Calculated properties

LAK ΔSCF on r2SCAN geometries gives a metal with a share of the trapped electrons at interstitial H (charge -1; with two electrons trapped on metals) in InGaZnO₄ in a low-density amorphous state at 5.24 g/cm³ (remark: not checked against measurements; a learned potential made the glass; most sites include a lasting rearrangement of the glass; most sites are probably less stable than at charge +1) a 1-standard-deviation spread of the Ga 2p XPS chemical shift over the 11 sites at which that atom is gallium of 0.18 eV.